DFT results

I [Cmcm], neutral single vacancy (VI) (site 2 of 2), 32-atom cell, μ$_{i}$ = μ$_{i}$(pure element) / DFT-LDA (remark: doubtful: it includes the strain energy of another functional's geometry) / ΔE$_{f}$ 1.00 eV
MoVS2Se2 [Pm], neutral Se vacancy (site 3 of 4), 24-atom cell, from the pure elements / DFT (r2SCAN) (remark: doubtful: it includes the strain energy of another functional's geometry) / ΔE$_{f}$ 1.93 eV